At the PBEsol on HSE06 geometries level, substitutional Be on the In site (Be_In) in bixbyite In₂O₃ in Ia3̄ (charge +1, spin 1, on the In site with 6 O at a mean 2.19 Å, about C1 symmetry, nucleus: In with 6 O at 2.12 to 2.27 Å, 2.23 Å from the atom with the most spin) (remark: a lower, rearranged state exists) shows a quadrupole coupling eQVzz/h of ¹¹⁵In of 102 MHz and a net spin on the atom (in its Voronoi cell) of -0.005 electrons.
According to PBEsol on HSE06 geometries, a N–vacancy defect pair (N_O–V_In) in indium gallium zinc oxide InGaZnO₄ in P2/m (Ga and Zn ordered in rows, charge +1, spin 1/2, on the In site with 6 O at a mean 2.19 Å and the O site with 1 Ga and 3 In at a mean 2.15 Å, about C1 symmetry, nucleus: In with 6 O at 2.11 to 2.46 Å, 2.85 Å from the atom with the most spin) has a quadrupole coupling eQVzz/h of ¹¹⁵In of -257 MHz and a net spin on the atom (in its Voronoi cell) of 0.009 electrons.